DFT results

Compound; Case; Theory; Remark; Net spin on all the C atoms [electrons]; Net spin on all the Re atoms [electrons]; Net spin on all the Si atoms [electrons]
4H-silicon carbide; Re-on-Si substitution (Re_Si), 4H polytype, Si(h) site, q = 0, S = 1/2, symmetry ~Cs; PBEsol on HSE06 geometries; a mean over unlike nuclei or directions; 0.19; 0.65; 0.17